Calculated properties

When the neutral Mo vacancy (site 4 of 4) in Mo3Ta (P4/mmm) (32-atom supercell, Ta-rich conditions) is calculated with DFT-PBEsol, the formation energy is 3.42 eV.
We ran DFT-PBEsol on neutral interstitial Ba in BaGaPd2 (Pmmn) (32-atom simulation cell, with respect to the elemental phases) and found that its formation energy is 1.48 eV.